When the reaction O-[C4H12NSi]* + Ta(NMe2)5 → O-Ta(NMe2)4* + [C4H12NSi]NMe2 (Ta(NMe2)5 = pentakis(dimethylamido)tantalum) at a full inhibitor layer of bis(dimethylamino)dimethylsilane (bound by SiMe2(NMe2)2 + H* → SiC4H12N* + C2H7N; 2.1 per nm²), less one molecule per cell, on a-SiO$_2$ (4.1 OH/nm²) (1.45 nm² cell, gas at 10 Pa) is calculated with transition-state theory on r2SCAN+rVV10 (remark: not checked against measurements; from a constrained structure, not a true saddle; one patch of a glass that a learned potential made; the reference layer relaxed to a lower form; the slab has a lower form; with estimated vibrations), the log10 of the prefactor of the reaction from the adsorbed state in s⁻¹ (250 °C) is 14.4 and the log10 of the rate constant of the reaction from the adsorbed state in s⁻¹ (250 °C) is -2.7. When the reaction Mo(CO)6 → MoC6O6(NH2)* (in which the surface's Si-N bond parts, with what it took from the surface in brackets) at a full inhibitor layer of benzenethiol (bound by PhSH + NH2* → C6H5S* + NH3; 3.4 per nm²), less one molecule per cell, on amorphous Si$_3$N$_4$ with 4.3×10¹⁴ cm⁻² NH$_2$ and 4.3×10¹⁴ cm⁻² NH (1.16 nm² cell, gas at 10 Pa) is calculated with transition-state theory on r2SCAN+rVV10 (remark: not checked against measurements; its edge-sharing tetrahedra may be unusually reactive; one patch of a glass that a learned potential made; the slab has a lower form; with estimated vibrations), the log10 of the prefactor of the reaction from the adsorbed state in s⁻¹ (250 °C) is 12.2 and the log10 of the rate constant of the reaction from the adsorbed state in s⁻¹ (250 °C) is -2.8. When the reaction [C3H9O3Si]* + HfCl4 → Cl* + [C3H9O3Si]HfCl3* at a full inhibitor layer of trimethoxy(phenyl)silane (bound by SiPh(OMe)3 → SiC9H13O3* + ½ H2; 1.3 per nm²) on clean W(110) (1.48 nm² cell, gas at 10 Pa) is calculated with transition-state theory on r2SCAN+rVV10 (remark: not checked against measurements; a lower path may exist; from a constrained structure, not a true saddle; the top may be a constrained point on the way into the layer; with estimated vibrations), the log10 of the prefactor of the reaction from the adsorbed state in s⁻¹ (250 °C) is 13.5 and the log10 of the rate constant of the reaction from the adsorbed state in s⁻¹ (250 °C) is 5.7. When the reaction [C6H17N2Si]* + Ru(C6H6)(chd) → [C6H17N2Si]Ru(C6H6)* + chd (Ru(C6H6)(chd) = (benzene)(1,3-cyclohexadiene)ruthenium) at a full inhibitor layer of bis(dimethylamino)dimethylsilane (bound by SiMe2(NMe2)2 → SiC6H17N2* + ½ H2; 1.9 per nm²) on clean Ru(0001) (1.57 nm² cell, gas at 10 Pa) is calculated with transition-state theory on r2SCAN+rVV10 (remark: not checked against measurements; from a constrained structure, not a true saddle; the true top may be higher; with estimated vibrations), the log10 of the prefactor of the reaction from the adsorbed state in s⁻¹ (250 °C) is 12.9 and the log10 of the rate constant of the reaction from the adsorbed state in s⁻¹ (250 °C) is -14.9.